| formula | system | functional | remark | QTAIM charge of the attacked Ga center [e] | leaving O Bader charge [e] | Bader effective charge of the attacking H atom from the molecule [e] | Bader charge on the transferred H atom [e] |
|---|---|---|---|---|---|---|---|
| a-InGaZnO4 | reaction Ga-O + H2 → Ga-H + H-O of one molecule with one Ga-O bond, at one 1.86 Å bond picked as typical, with the attacked Ga bonded to 4 O, and the leaving O to 2 Ga, 1 Zn and 1 In at angles of 83°, 98° and 116° to the bond, with the molecule beside it, before it reacts | r²SCAN+rVV10 | a learned potential made the glass | 1.88 | -1.29 | 0.01 | -0.02 |